Simulation summary

At the r2SCAN+rVV10 level, the (130) surface of CsHg3Bi [Cmcm] shows a surface energy σ of 0.41 J/m^2.